Formula & Symmetry & System & Method & Remark & Result \\
\hline
Ti$_3$Co intermetallic & Imm2 & (100) surface plane, 8.6 Å film & PBEsol & - & surface energy 2.29 J/m2 \\
NiCu2Sn4 & R-3m & - & PBEsol & - & elastic constant C33 140.4 GPa; elastic constant C44 42.17 GPa; Poisson's ratio (Hill average) 0.329; longitudinal speed of sound in a polycrystal 4.113 km/s; transverse speed of sound in a polycrystal 2.078 km/s; elastic Debye temperature 259.4 K \\
niobium vanadium boride (NbVB$_2$) & I4$_1$md & - & PBEsol & - & volume 10.1 Å³/atom \\
In2BAs3 & P3m1 & neutral B vacancy (site 2 of 2), 48-atom cell, from the pure elements & PBEsol & doubtful & formation energy -0.99 eV \\
Pt$_4$NiCu$_4$ intermetallic & - & film, in (001) orientation,, about 7 Å thick (on the ordered crystal's own axes), with Au for the outermost Cu & PBEsol & - & work function 5.49 eV \\
plutonium nickel carbide (PuNiC$_2$) & Amm2 & - & rVV10 & - & magnetic moment 1.37 μB/atom \\
Mg6Pt5Ag & P2/m & (001) surface, 20.5 Å film & r2SCAN & - & mean distance to the nearest neighbour 2.704 Å; distance between the film's outermost nuclei 18.61 Å; shortest distance between two atoms 2.611 Å \\
CuIn$_4$ intermetallic & C2/m & neutral N interstitial ($\mathrm{N_{i}}$), 30-atom cell & HSE06 & - & density of states within about 0.4 eV of the Fermi level 0.330 states/eV per atom \\
CaLaZn intermetallic & I4mm & neutral missing Ca atom (VCa), 27-atom cell & HSE06 & - & density of states within about 0.4 eV of the Fermi level 0.894 states/eV per atom \\
Li$_2$CuPS$_4$ & Aem2 & - & PET-OMat-S+D3(BJ) (machine-learned potential) & - & formation energy -0.82 eV/atom \\
Na$_2$BSO$_4$F$_3$ & P$\bar{1}$ & substitutional Pb impurity at the Na site (PbNa) (next to 3 F and 3 O), 1 in 8 & LDA & doubtful: it includes the strain energy of another functional's geometry & substitution energy 5.07 eV \\
In$_3$Al$_2$AsSb$_4$ & I$\bar{4}$m2 & (100) surface plane, 4.5 Å film & r2SCAN & - & electron affinity 3.98 eV \\
titanium tantalum selenide (TiTaSe$_4$) & C2/m & - & HSE06 & - & density of states within about 0.4 eV of the Fermi level 0.273 states/eV per atom \\
NbMo$_2$Se$_4$Te$_2$ & - & neutral antisite Te on the Se sublattice (TeSe) (next to 2 Mo and 1 Nb) in a sheet, 27-atom cell & HSE06 & doubtful & work function 5.36 eV \\
lanthanum yttrium lutetium oxide (La$_2$YLuO$_6$) & P2$_1$/c & neutral antisite La on the Y sublattice (LaY), 40-atom cell & HSE06 & - & calculated widest gap near the Fermi level 6.142 eV; calculated gap between filled and empty levels 6.142 eV \\
TaSn$_3$S$_2$Se$_6$ & P3m1 & neutral missing S atom (VS) (next to 3 Ta), 36-atom cell, from the pure elements & optB86b-vdW & doubtful: it includes the strain energy of another functional's geometry & formation energy 2.87 eV \\
Zr$_2$CrTiMn$_2$ intermetallic & Cmcm & - & HSE06 & - & density of states within about 0.4 eV of the Fermi level 0.548 states/eV per atom \\
tin germanide (SnGe$_{13}$) & Imm2 & neutral missing Ge atom (VGe) (site 3 of 7), 28-atom cell & optB88-vdW & doubtful: a label or description may not fit the structure that was computed & density of states within about 0.4 eV of the Fermi level 0.226 states/eV per atom \\
Ti2TaVN2 & P4mm & - & r2SCAN & - & density 8.247 g/cm³; mean distance to the nearest neighbour 2.014 Å; mean distance from V to its nearest neighbour 1.926 Å; mean distance from Ta to its nearest neighbour 2.093 Å \\
Rb2NaHgF6 & Fm-3m & - & r²SCAN+SOC & doubtful: the cells may differ in a second way, such as a distortion that only some of them made, so their differences needn't come from the stated change & density of states within about 0.4 eV of the Fermi level 0.508 states/eV per atom \\
zirconium titanium nickel silicide (ZrTi$_2$NiSi$_4$) & Pm & neutral missing Ni atom (VNi), 32-atom cell, from the pure elements & SevenNet-0 (machine-learned potential) & - & formation energy 1.42 eV \\
CoC$_4$N$_2$H$_8$O$_4$ & C2/m & two-dimensional structure, 1 layer & r²SCAN+rVV10 & - & cleavage energy 0.49 J/m2 \\
uranium rhenium silicide (U$_4$Re$_7$Si$_6$) & Im$\bar{3}$m & substitutional Ga impurity at the Si site (GaSi), 1 in 12 & rVV10+SOC & - & density of states within about 0.4 eV of the Fermi level 0.922 states/eV per atom \\
ScTa3Nb5 & Imm2 & - & r2SCAN & - & density 10.46 g/cm³; mean distance to the nearest neighbour 2.801 Å; lattice constant a 3.326 Å; lattice constant b 10.01 Å; lattice constant c 10.04 Å; mean distance from Nb to its 8 nearest neighbours 2.876 Å \\
In5GaSb6 & Cm & Bi substituting for Sb (site 4 of 6), 1 in 18 & LDA & - & calculated gap between filled and empty levels 0.000 eV \\
CaCu3 & R-3m & (11-20) surface, 8.2 Å film & optB88-vdW & - & work function 3.59 eV \\
strontium tin fluoride (SrSnF$_6$) & R$\bar{3}$ & neutral missing F atom (VF), 32-atom cell & DD-RSH-CAM & doubtful: differences from other cells or methods may come from unequal k-meshes, smearings or other settings & largest spin moment on one atom 0.175 μB \\
zirconium titanium platinum silicide (ZrTiPt$_2$Si$_2$) & P$\bar{4}$m2 & neutral antisite Pt on the Ti sublattice (PtTi), 48-atom cell, from the pure elements & r2SCAN & - & formation energy 4.42 eV \\
CuClI & P$\bar{1}$ & (100) surface plane, 8.1 Å film & r²SCAN+D4+SOC & - & density of states within about 0.2 eV of the Fermi level 1.022 states/eV per atom \\
Co$_2$AgAl$_4$ intermetallic & R3m & substitutional Mn impurity at the Co site (MnCo) (3-fold site), 1 in 8 & PBEsol & - & substitution energy 0.01 eV \\
SnHg3S4 & I-42m & In substituting for Sn, 1 in 4 & r²SCAN+SOC & - & substitution energy -0.82 eV \\
copper bismuth oxide (Cu$_6$BiO$_8$) & Fm$\bar{3}$m & neutral native O interstitial ($\mathrm{O_{i}}$), 30-atom cell, from the pure elements & r2SCAN & - & formation energy 0.66 eV \\